Calculated properties

SrBiS2Cl (C2/m, monoclinic) by WC (remark: doubtful: it includes the strain energy of another functional's geometry) → heat of formation -1.35 eV/atom
MgGeZn2S4 (Pmm2, orthorhombic) by GGA-PBEsol → heat of formation -0.67 eV/atom
Heusler HfCu2Al by LDA → heat of formation -0.37 eV/atom
ZrAuAl (F-43m, cubic) by PET-MAD-S 1.6 (machine-learned potential) → heat of formation -0.60 eV/atom
Pd7Ag (Fm-3m, cubic) by rev-vdW-DF2 → heat of formation -0.01 eV/atom
magnesium hafnate (MgHfO3) (R-3, rhombohedral) by LDA (remark: doubtful: it includes the strain energy of another functional's geometry) → heat of formation -3.58 eV/atom
ZrTi2Se3H3I3 (Cm, monoclinic) by rVV10 → heat of formation -0.89 eV/atom
sodium aluminum hydride (NaAlH4) (Cmcm, orthorhombic) by PBEsol+SOC (remark: doubtful: it includes the strain energy of another functional's geometry) → heat of formation -0.12 eV/atom [experiment: NaAlH4 (I41/a): formation enthalpy -114 kJ/mol (298.15 K)]
AgAu5Sn2 (I4/mmm) by SOGGA → heat of formation -0.07 eV/atom
Sn2Ge2Te5Se3 (P1, triclinic) by OFR2 (remark: doubtful: it includes the strain energy of another functional's geometry) → heat of formation -0.12 eV/atom
InGaS2 (P21/m, monoclinic) by r2SCAN+SOC → heat of formation -0.63 eV/atom
Pd3Bi (Pmmn) by r2SCAN+rVV10 → heat of formation -0.26 eV/atom
Co8Al3C (P422) by AM05 (remark: doubtful: it includes the strain energy of another functional's geometry) → heat of formation 0.16 eV/atom
Heusler TiPd2In by HSE → heat of formation -0.73 eV/atom
Ge2SnTe2S2 (Cm, monoclinic) by HSE → heat of formation -0.11 eV/atom
CaAl2ZrO6 (R3, rhombohedral) by MACE-MPA-0+D3(BJ) (machine-learned potential) → heat of formation -3.32 eV/atom